Simulation summary

With DD-RSH-CAM, we obtain for S on Te's site in zinc-blende CdTe (F-43m) a single stable charge state of the dopant of 0.00 e.
With r2SCAN+rVV10 with HSE06 band edges, we obtain for interstitial Ar in Al4Sb3As (P-43m) (an ordered alloy) (remark: a lower state may be missing) a single stable charge state of the dopant of 0.00 e.